{"compound": "a 2-atom Zn cluster on Si(111), with one CH3 on each top Si atom", "system": "lowest heaped or upright form", "method": "r2SCAN+rVV10", "shortest Zn-Zn distance within the cluster [Å]": 2.92, "shortest distance to a surface H atom [Å]": 3.09, "net Bader charge on the cluster [e]": 0.02, "net Hirshfeld spin moment on the cluster [μB]": 0.0, "adhesion energy against the free cluster frozen in this shape (positive if bound) [eV]": 0.14}
{"compound": "a 3-atom Zn cluster on bare tetragonal W2N(001), of the β-Mo2N type", "system": "lowest flat-lying form", "method": "DFT (PBEsol)", "remark": "the surface is metastable, as it has a lower form", "shortest Zn-Zn distance within the cluster [Å]": 2.78, "shortest distance to a surface N atom [Å]": 2.11, "net Bader charge on the cluster [e]": -0.14, "net Hirshfeld spin moment on the cluster [μB]": 0.0, "adhesion energy against the free cluster frozen in this shape (positive if bound) [eV]": 5.44}